First-principles data

According to LAK on r2SCAN geometries, an O atom (bonded to 2 Ga and 1 Zn; 3.81 Å from the defect) at two interstitial H from a split H2 (charge 0; as one H on metal and a hydroxyl; the metals nearest to either H are Ga at 1.6 Å, Ga at 2.4 Å, Ga at 2.5 Å, Zn at 2.8 Å and Ga at 3.0 Å) in a-GaZnO (Ga:Zn = 5:1) (remark: such values missed their lab check; a learned potential made the glass) has an oxygen-17 quadrupolar coupling C_Q of 4.76 MHz.
At the rev-vdW-DF2 level, Al(N(CH3)2)2(acac) adsorbed on Al-terminated NiAl(100) (acac: acetylacetonate) shows a shortest Al(adsorbate)–Al(surface) bond length of 2.95 angstrom, a d(C_ads–Al_surf), shortest of 2.14 angstrom, a d(O_ads–Al_surf), shortest of 1.81 angstrom, a d(N_ads–Al_surf), shortest of 1.99 angstrom, a max. C-C bond length (adsorbate) of 1.52 angstrom and a d_max(Al-O) within the adsorbate of 1.96 angstrom.
According to RPBE//r2SCAN+rVV10, the removal of one surface atom as NH3(g) on initially bare ZrN(100), after adsorbing 28.6 H per nm² (0.84 nm² cell) (remark: not checked against measurements; a rebuilt layer, which a real surface needn't reach; an upper bound) has a lowest removal energy found among the sites, with any ligands supplied by the surface of 1.24 eV.
At the one-shot HSE06 on r2SCAN+rVV10 orbitals and geometries level, free-standing TiO2 in the rutile structure (P42/mnm, (101) slab, thickness = 6 cation layers) (2×1 cell, with 1 × (O replaced by 2 Cl) on each face per 50 Å² cell) (remark: not checked against measurements; one-shot gaps come out too wide in this compound; the k-mesh can miss a band edge) shows a mean electron affinity of the two faces of 4.88 eV and a calculated E_gap (counting any surface states) of 3.93 eV.
According to LAK on r2SCAN geometries, an O atom (bonded to 4 Zn; 3.55 Å from the defect) at an O vacancy with one H 3.4 Å away (charge -1; as H on metal; the missing O was bonded to 1 Ga and 2 Zn; the metals nearest to the vacant site are Zn at 1.6 Å, Zn at 1.7 Å, Zn at 2.1 Å, Zn at 2.2 Å and Zn at 3.3 Å) in a-InGaZnO (In:Ga:Zn = 1:1:4) (remark: such values missed their lab check; a learned potential made the glass; it may ionize in a larger cell; metals trap two of the electrons, and in HSE06 such forms are almost never as stable as charge +1; includes a lasting rearrangement of the glass) has an oxygen-17 quadrupolar coupling C_Q of 2.38 MHz.
At the optB88-vdW//rev-vdW-DF2 level, the reaction CCCHCHCC* → CHCHCC* + C2* on Si/Ti-terminated Ti5Si3(0001) (remark: the same calculation in rev-vdW-DF2 missed its lab check; the program warned about an electronic state) shows an activation barrier relative to the adsorbed reactant of 1.12 eV.
At the RPA on r2SCAN's orbitals level, interstitially incorporated Al in amorphous SrTiO3 (charge +3, mean over cells) (remark: not checked against measurements; a learned potential made the glass; a lower path may be missing; from 1 of 2 cells) shows a Δ(migration barrier) vs r2SCAN, 10 Å from the lowest-energy site of 0.08 eV.
According to HSE06 on r2SCAN geometries, interstitial Be at the core of the pure screw threading dislocation with b = [0001] in AlN (aluminum nitride) (P6_3mc) (Burgers vector [0001], line along [0001], lowest core structure found, one defect per 10.0 Å of line) (remark: the same calculation in r2SCAN missed its lab check in Si; the core shifts or is rebuilt, so it depends on the defects' spacing) has a binding energy to the dislocation (positive = attractive) at a Fermi level 1.8 eV above the VBM of 4.00 eV and a binding energy to the dislocation (positive = attractive) at a Fermi level 3.94 eV above the VBM of 7.39 eV.